Calculated properties

Task: estimate the r2SCAN+rVV10 result for PbSe₂ (Pa3̄, #205).
Answer: elastic constant (C11) 61.1 GPa, elastic constant (C12) 34.3 GPa and elastic constant (C44) 5.2 GPa

Q: What does DFT (r2SCAN) give for Mg₂NiRh (Fm3̄m, #225)?
A: The shear modulus is 60.6 GPa, the Young's modulus is 155 GPa, the Poisson ratio is 0.28, the density is 6.15 g/cm³, the hydrostatic bulk modulus is 115 GPa and the universal anisotropy index is 0.65.

Task: estimate the r2SCAN+rVV10 result for the 155Gd Mössbauer effect in elpasolite Br₆Cs₂GdLi.
Answer: isomer shift against a source in SmPd3 (Gd) 0.52 mm/s and quadrupole coupling (Gd) 0.00 mm/s

Task: estimate the DFT (r2SCAN) result for Ta3Rh3Pd2 (Pmmm).
Answer: absorption of a small sphere in water (400 to 700 nm) 10 μm²/μm³ and absorption of a small sphere in water (700 to 1350 nm) 3.5 μm²/μm³

Q: What does DFT (r2SCAN) give for TiFeAl5 (P4/mmm)?
A: The interband ε2 (3 eV) is 15 and the interband ε2 (5 eV) is 14.

Task: estimate the DFT (r2SCAN) result for F₈HgLi₂Rh (Cmmm, #65).
Answer: formation energy -2.18 eV/atom

Q: What does r2SCAN+U give for FeLi₂O₈Rh₃ (R3̄m, #166)?
A: The absorption of a small sphere in water (400 to 700 nm) is 3.5 μm²/μm³ and the absorption of a small sphere in water (700 to 1350 nm) is 6.9 μm²/μm³.

Task: estimate the r2SCAN+rVV10 result for Rb2S3 (Cmc21).
Answer: hole mass (along c) 3.1 m_e, hole mass (along a) 4.0 m_e and hole mass (along b) 11 m_e

Task: estimate the DFT (r2SCAN) result for Cu₂NbPd (Pmmn, #59).
Answer: resistivity times mean free path along worst axis 23.0 ×10⁻¹⁶ Ω m²

Q: What does r2SCAN shifted to the HSE06 gap+SOC give for BaCl₉Cs₃Pb₂ (P3̄m1, #164)?
A: The onset of direct absorption at 1 per μm is 3.22 eV, the calculated onset above band gap is 0.05 eV, the onset of direct absorption at 10 per μm is 3.73 eV, the direct absorption at 589 nm is 0.00 per μm and the efficiency of an ideal solar cell 0.5 μm thick by direct absorption is 2.6 %.

Q: What does r2SCAN+U give for F₅NiPd (P1̄, #2)?
A: The volume is 13.3 Å³/atom.

Task: estimate the r2SCAN+rVV10 shifted to the HSE06 gap result for CuC₁₀N₂H₈Cl₄ (P1̄, #2).
Answer: onset of direct absorption at 1 per μm 3.48 eV, calculated onset above band gap 0.01 eV, onset of direct absorption at 10 per μm 5.05 eV, direct absorption at 589 nm 0.00 per μm and efficiency of an ideal solar cell 0.5 μm thick by direct absorption 0.6 %

Q: What does DFT (r2SCAN) give for CHfSnTi (P3̄m1, #164)?
A: The mean Bader basin volume (Hf) is 13.6 Å³, the mean Bader basin volume (Ti) is 10.1 Å³, the mean Bader basin volume (Sn) is 26.7 Å³ and the mean Bader basin volume (C) is 14.1 Å³.

Q: What does r2SCAN+rVV10 give for As₂P₃Sr₈ (Cmmm, #65)?
A: The electrons per atom (filled shells, As 4s) is 1.8, the band centre from the Fermi level (filled shells, As 4s) is -10.54 eV, the electrons per atom (filled shells, As 4p) is 4.9, the band centre from the Fermi level (filled shells, As 4p) is -2.50 eV, the electrons per atom (filled shells, P 3p) is 4.9 and the band centre from the Fermi level (filled shells, P 3p) is -2.40 eV.

Q: What does DFT (r2SCAN) give for Ge₃LaRh (I4mm, #107)?
A: The field gradient Vzz (La) is 0.82 ×10²¹ V/m², the field gradient's asymmetry (La) is 0.00, the quadrupole coupling size (La) is 4.09 MHz, the highest NQR line (La) is 0.877 MHz, the field gradient Vzz (Rh) is -3.66 ×10²¹ V/m² and the field gradient's asymmetry (Rh) is 0.00.

Q: What does DFT (r2SCAN) give for Hf4ZnN2 (Cmcm)?
A: The unscreened plasma energy of free electrons is 3.61 eV, the least unscreened plasma energy over polarisations is 2.86 eV, the lowest plasmon is 17.73 eV, the sunlight absorbed by an opaque piece is 48 %, the daylight through a 10 nm film is 28 % and the width of hyperbolic range is 0.00 eV.

Task: estimate the r2SCAN+U result for EuFrO₈W₂ (C2/c, #15).
Answer: nearest neighbours (W–O) 1.78 Å, nearest neighbours (Eu–O) 2.37 Å and nearest neighbours (Fr–O) 3.00 Å

Task: estimate the DFT (r2SCAN) result for Al₂HfSc₅ (Pbam, #55).
Answer: formation energy -0.23 eV/atom

Q: What does r2SCAN+U give for BaCr₂Nb₂O₁₁ (C2, #5)?
A: The mean spins with what they induce (Cr) is 1 μB.

Q: What does DFT (r2SCAN) give for Ba₂In₂Sr (C2/m, #12)?
A: The width of hyperbolic range is 0.00 eV and the mean interband ε2 from 800 to 2500 nm is 27.

Task: estimate the hybrid DFT (HSE06) result for CuGe₂O₇Sr₂ (P4̄2₁m, #113).
Answer: calculated least direct gap 3.81 eV

Q: What does r2SCAN+rVV10 shifted to the HSE06 gap give for BBaBiSe₄ (C2/m, #12)?
A: The refractive index at 589 nm (at 39° from a) is 2.68, the refractive index at 589 nm (at 28° from c) is 3.11 and the refractive index at 589 nm (along b) is 3.60.

Task: estimate the DFT (r2SCAN) result for AlPd₆SiSr₂ (C2/m, #12).
Answer: calculated band gap 0.00 eV

Task: estimate the DFT (r2SCAN) result for AmOF (R-3m).
Answer: mean Bader charge (Am) 2.15 e, mean Bader charge (O) -1.33 e and mean Bader charge (F) -0.82 e

Q: What does r2SCAN+rVV10 give for Ga₂SeTe₂ (Cc, #9)?
A: The electron mass (along b) is 0.20 m_e, the electron mass (along a) is 0.22 m_e and the electron mass (normal to the ab plane) is 1.4 m_e.

Q: What does DFT (r2SCAN) give for MoO₁₂Y₆ (R3̄, #148)?
A: The electron density of states mass is 14 m_e, the effective density of conduction states at 300 K is 1.3e+21 per cm³, the distance to the next conduction band is 0.03 eV, the hole mass is 3.8 m_e, the hole density of states mass is 12 m_e and the effective density of valence states at 300 K is 9.9e+20 per cm³.

Task: estimate the DFT (r2SCAN) result for CuO₈RbSe₂ (C2/m, #12).
Answer: field gradient Vzz (Rb) 5.58 ×10²¹ V/m², field gradient's asymmetry (Rb) 0.11, quadrupole coupling size (Rb) 18.0 MHz, highest NQR line (Rb) 9.02 MHz, field gradient Vzz (Cu) -14.6 ×10²¹ V/m² and field gradient's asymmetry (Cu) 0.02

Task: estimate the r2SCAN+U result for Ca2LaMn4AmO12 (Pm).
Answer: mean Bader basin volume (Ca) 11.4 Å³, mean Bader basin volume (La) 16.8 Å³, mean Bader basin volume (Mn) 7.0 Å³, mean Bader basin volume (Am) 16.1 Å³ and mean Bader basin volume (O) 11.7 Å³

Task: estimate the r2SCAN+rVV10 result for BaPaRb₂Se₄ (P2/m, #10).
Answer: calculated band gap 0.90 eV

Task: estimate the r2SCAN+rVV10 result for AcAgSSe (R3̄m, #166).
Answer: calculated least direct gap 1.86 eV and calculated band gap with spin-orbit coupling 1.77 eV

Q: What does r2SCAN+rVV10 give for Ba₂Bi₄PdPt₃ (P4̄m2, #115)?
A: The permittivity at 633 nm (ε1) is -1.7 and the permittivity at 633 nm (ε2) is 10.

Q: What does r2SCAN+U give for elpasolite Br₆CeCs₂Li?
A: The band centre from the valence band top (filled shells, Br 4p) is -2.37 eV.